First-principles data

When La3NOS2 (C2/m) is calculated with DFT-r2SCAN, the volume per atom is 23.1 Å³/atom.
When monoclinic Fe3Pt (P2/m) is calculated with MVS, the net spin moment is 2.30 μB/atom. In experiments on Fe3Pt (Cu3Au type, Pm-3m), the saturation moment per atom is 2.24 μB (0 K, ordered state).